| compound | case | method | remark | calculated HOMO–LUMO gap of the thin slab at the transition state, including surface states [eV] |
|---|---|---|---|---|
| hydroxylated α-cristobalite SiO2(101) (4.9 OH/nm², single silanols) | etch step (*CH2)(*O)2SiF + H(g) → (*CH2)(*O)SiHF + *O• (H• breaking the Si-O back bond, from the Si side; CH2 in place of one of the site's O neighbours), cell area 1.63 nm² | HSE06-D3(BJ)//r2SCAN+rVV10 | the saddle may be that of another motion | 2.97 |